Simulation summary

[DD-PBE0 on HSE06 geometries] InGaZnO4 (space group P2/m), Tc on Ga's site, Ga and Zn ordered in rows, charge +3, spin 1/2, about Cs symmetry, nucleus: Zn with 4 O at 1.91 to 2.07 Å, 3.34 Å from the atom with the most spin, mean of 2 alike: quadrupole coupling constant of ⁶⁷Zn = 15.3 MHz, Voronoi spin population of the atom = 0.001 electrons
[rev-vdW-DF2//r2SCAN+rVV10] amorphous SiO2 with 4.1 OH/nm², bis(tert-butylimido)bis(dimethylamido)molybdenum adsorbed, lateral cell area: 1.45 nm² (remark: not checked against measurements; one patch of a glass that a learned potential made; the slab has a lower form): molecular ΔE_ads (negative for binding) = -1.24 eV